| crystal | space group | functional | remark | calculated band gap Eg [eV] |
|---|---|---|---|---|
| Cs2NpPu2Se6 | C2/m | HSE06 | - | 1.8 |
| Rh₂Lu₂O₇ pyrochlore | - | r2SCAN | - | 0.0 |
| PdNaCl₄ | P2₁/c | HSE06 | - | 2.0 |
| Mg₆ScY₃ | P2₁/m | r2SCAN | - | 0.0 |
| ScHgNaCl₆ | P3̄1c | r2SCAN+rVV10 | - | 3.3 |
| AcInTeO6 | P-31c | r2SCAN | - | 3.4 |
| GaLu₅S₉ | P1̄ | HSE06 | - | 2.8 |
| InCeNa₂Se₄ | P2/m | HSE06 | - | 1.4 |
| Pd₂SrO₄ | I4₁/a | HSE06 | - | 0.0 |
| Ca₂Ba₇ | P6̄2m | r2SCAN | - | 0.0 |
| VNaCsTe₃ | Cmcm | r2SCAN+rVV10 | - | 0.5 |
| Al₉Pt₄Y₁₁ | Cmmm | r2SCAN | - | 0.0 |
| CuNa₂Cl₄ | C2/m | HSE06 | - | 3.0 |
| monoclinic NiErO₃ | - | HSE06 | 4f levels left out | 1.2 |
| TiLiF₅ | Immm | HSE06 | - | 6.1 |
| Mg₅Sb₃ | Cm | HSE06 | - | 0.8 |